Simulation summary

Within r2SCAN meta-GGA, an O atom (bonded to 3 Ga; 3.08 Å from the defect) at an O vacancy (charge +2; the missing O was bonded to 1 In, 1 Ga and 1 Zn; nearest metals In at 1.7 Å, Zn at 2.1 Å, Zn at 3.0 Å, Ga at 3.1 Å and Ga at 3.4 Å) in InGaZnO4 with an amorphous structure (remark: such values missed their lab check; a learned potential made the glass; includes a lasting rearrangement of the glass) is found to have an electric quadrupole coupling constant C_Q of the O-17 nucleus of 5.62 MHz and a quadrupolar asymmetry parameter ηQ of 0.20.